DFT results

4H-SiC, titanium-fluorine pair (Ti_Si–F_C), 4H polytype, charge 0, spin 1/2, on the hexagonal site of Si and the quasi-cubic site of C, about Cs symmetry, nucleus: Ti with 3 C at 1.99 to 2.08 Å and 1 F at 2.02 Å, part of the defect and with the most spin by DD-PBE0 on HSE06 geometries (remark: transition-metal guests' couplings missed their lab check; the orbital term is left out, and may be large) -> ⁴⁷Ti anisotropic hyperfine coupling b (A∥ = a + 2b) 9.57 MHz